DFT results

Crystal	Symmetry	Case	Theory	Remark	Defect formation enthalpy ΔH_f [eV]
W3MoS4Se4	#25	neutral Se-on-W antisite (Se_{W}) (site 3 of 3), 24-atom cell, from the pure elements	SevenNet-0 (machine-learned potential)	doubtful: it includes the strain energy of another functional's geometry	3.98
WMoTe4	P-6m2	neutral H interstitial, 24-atom cell, from the pure elements	optB88-vdW	doubtful: it includes the strain energy of another functional's geometry	0.58
ordered GaAs0.25Sb0.75	#38	neutral As-on-Sb antisite (As_{Sb}) (site 1 of 2), 32-atom cell, from the pure elements	DFT (PBE)	-	-0.29
ZnSiN2	R3m	neutral H interstitial, 28-atom cell, from the pure elements	vdW-DF-C09	doubtful: it includes the strain energy of another functional's geometry	1.42
YNbO4	#13	neutral O vacancy (V_{O}) (4-fold site), 24-atom cell, from the pure elements	DFT (PBEsol)	-	5.82
L10-ordered PtFe	-	neutral H interstitial (H_{i}), 32-atom cell, Pt-rich	BLYP	not the ground state; doubtful: it includes the strain energy of another functional's geometry	0.89
Sb2AsS2	#12	neutral As interstitial (As_{i}), 30-atom cell, from the pure elements	DFT (PBEsol)	-	2.38
YScAlN3	#156	neutral N vacancy (V_{N}) (next to 3 Sc and 3 Y), 24-atom cell, from the pure elements	DFT (LDA)	doubtful: it includes the strain energy of another functional's geometry	4.61